DFT results

We ran DFT-r2SCAN on C substituting for P (next to 4 Ga) in Ga5AlP6 (C222) (1 in 12) and found that its substitution energy is 3.01 eV.
We ran DFT-PBEsol on the (110) surface of orthorhombic Fe2CoNi (Pmmm) (4.0 Å thick layer) and found that its maximum atom-resolved spin moment is 2.785 μ_B.
When Zn replacing Co (Zn_Co) in tetragonal CoNiSi4 (P4/mmm) (substituted fraction x = 1/4) is calculated with DFT-PBEsol, the substitution energy is 3.67 eV.
When hexagonal Cu12AlZnBi2 (P-6m2) is calculated with SevenNet-l3i5 (machine-learned potential), the mean atomic volume is 14.4 Å³/atom.